Computed values

[r2SCAN+rVV10] NaAg3Ti2Se6 (Cm): total magnetic moment per atom = 0.00 μB/atom
[HSE] NiMn(BO3)2 (R-3), temperature: 300: fraction of the scattering of heat-carrying phonons arising from four-phonon (4ph) processes in an HSE06 Boltzmann transport calculation at 300 K = 4.2 %, MFP below which phonons contribute 50% of κ_lat at 300 K (HSE06, BTE) = 56.8 nm
[r2SCAN+rVV10] ZnBeS2 (I-42d), (102) surface: VBM depth below vacuum = 6.56 eV
[HSE] CsLa(SeO3)I2 (P21/m): total magnetic moment per atom = 0.00 μB/atom
[GGA-PBEsol] Ba3Pd2S (Cmmm): ρ = 5.93 g/cm3, energy relative to competing phases = 61 meV per atom, DOS at the Fermi level = 0.22 per eV per atom
[r2SCAN+rVV10] K3CuO2F2 (Immm): E_form = -2.04 eV atom⁻¹
[HSE] Naples yellow (P3121): calculated minimum direct band gap = 2.71 eV
[r²SCAN] Ba4ZrN4 (P-1): ρ = 5.69 g/cm3, energy relative to competing phases = 20 meV per atom, E_coh per atom = 4.68 eV atom⁻¹
[r2SCAN+rVV10] silver(I) bromide (P4/nmm): ρ = 6.53 g/cm3, energy relative to competing phases = 49 meV per atom, E_coh per atom = 2.71 eV atom⁻¹ [expt.: AgBr (Fm-3m): cohesive energy = 2.58 eV per atom (six-coordinate structure); AgBr (face centered cubic, Fm-3m): density = 6.47 g/cm³]
[PBE0] potassium hexafluoroosmate(V) (R-3) (remark: the magnetic order is undecided): total magnetic moment per atom = 0.00 μB/atom
[G0W0@r2SCAN, before the exciton] HgCdBr4 (R-3m): calculated G0W0 band gap without excitonic effects = 3.54 eV
[r2SCAN+rVV10] Mg2CdZnTe4 (Cm): shear modulus G = 15 GPa, Young's modulus = 41 GPa
[GGA-PBEsol] Sc4N3 (C2/m): bulk resistivity at room temperature = 17.4 micro-ohm cm
[r2SCAN+rVV10] PbSn3Se4 (P21/m): shear modulus G = 18 GPa, Young's modulus = 46 GPa
[r²SCAN] Mo4Al3Ge5 (P3212): energy relative to competing phases = 3 meV per atom, DOS at the Fermi level = 0.60 per eV per atom
[r²SCAN] SmAgBi2 (P4/nmm): bulk resistivity at room temperature = 22.6 micro-ohm cm
[r2SCAN+U+rVV10] TaVO5 (P4/n) (remark: without LO-TO splitting): highest optical phonon frequency at Γ = 987 cm⁻¹
[r2SCANh] Ni5Ti3O12 (R3): E_form = -2.24 eV atom⁻¹
[r2SCAN+rVV10] LiTaCoIn (F-43m): bulk elastic modulus = 156 GPa
[spin-polarised G0W0@r2SCAN] Mg3VS4 (Pm-3m), start: r²SCAN: energy of the lowest unoccupied d state above the CBM (G0W0 from r2SCAN) = 0.00 eV
[r²SCAN] Ir4Ga3Al (P4/mmm): total magnetic moment per atom = 0.00 μB/atom
[r2SCAN+rVV10] Be3P2Se2 (I41/amd), (100) surface: surface formation energy = 0.97 J/m2
[r2SCAN with independent particles and HSE06's gap] AgCuF5 (C2/c), gap: HSE06, wavelength: 193, thickness: 500: polarization-dependent absorption edge shift = 0.13 eV, α(193 nm) = 26.67 per μm, maximum theoretical power conversion efficiency (PCE) of a solar absorber layer 500 nm thick = 17.2 %, ε∞ (IPA) = 5.35
[r2SCAN0] Y2AlTe2I5 (C2/m): total magnetic moment per atom = 0.00 μB/atom